Simulation summary

formula; symmetry; system; theory; remark; result
tetragonal VIr; -; biaxially strained by +0.75% in the (001) plane; PBEsol; without LO-TO splitting; highest-frequency Γ mode without LO–TO splitting 244 cm^-1
Sn₃SeTe₂; P-3m1, no. 164; biaxially strained by +2.4% in the (0001) plane; PET-OMAD-S (machine-learned potential); -; "E_strain 4.804 meV/atom; average in-plane stress (tensile positive) 1.130 GPa"
Li₂N₂S₃O₃; C2, no. 5; -; r2SCAN; -; calculated direct band gap 1.309 eV
Sn₂HfGeN₄; Cm, no. 8; -; PET-OMat-S (machine-learned potential); -; lowest optical-branch frequency at the BZ center (negative for an imaginary mode) 68.75 cm^-1
ErPt₅; P6/mmm, no. 191; uniaxial strain ∥ [11-20]: -2.4%; PBEsol; -; "near-Fermi-level density of states (DOS, window half-width ≈ 0.2 eV) 1.398 states/eV per atom; DOS spin polarization near EF -52.73 %; maximum atom-resolved spin moment 2.541 μ_B; E_strain 8.010 meV/atom; longitudinal stress in uniaxial tension (+) or compression (−) -6.206 GPa"
CaMg₂PBi; P3m1, no. 156; -; WC; doubtful; CBM effective mass 0.36 m0
Ge₃C; P3m1, no. 156; -; LDA; -; volume per atom 16.6 Å^3/atom
KNa2PS4; I-42m; -; PBE; -; low-frequency dielectric constant 8.0
MgZn₂O₃; P6₃mc, no. 186; biaxially strained by +3% in the (10-10) plane; rigid-ion Morse (force field); -; volume per atom 12.0 Å^3/atom
Co₂InCu; Cm, no. 8; -; r2SCAN; -; "near-Fermi-level density of states (DOS, window half-width ≈ 0.2 eV) 0.636 states/eV per atom; average Fermi velocity 3.805 10⁵ m/s; DOS spin polarization near EF -51.14 %; maximum atom-resolved spin moment 1.817 μ_B"
In₂GaAlSb₄; Pmm2, no. 25; -; PET-MAD-S 1.6 (machine-learned potential); -; heat of formation -0.23 eV/atom
MgZn₄S₄Se; R3m, no. 160; biaxially strained by -1.2% in the (0001) plane; PBEsol; -; "lattice parameter a 3.818 Å; cell parameter along the c axis 47.91 Å; ρ_calc 4.060 g/cm^3; mean nearest-neighbour distance 2.333 Å; d_min(S–first shell) 2.304 Å; longest S bond length in the first coordination shell 2.450 Å"